Computed values

## CdZn₄S₅ [No. 156], interstitial H
hybrid DFT (HSE06) results
trap level E_t − E_v (-/+): 1.71 eV
trap depth E_c − E_t (-/+): 0.85 eV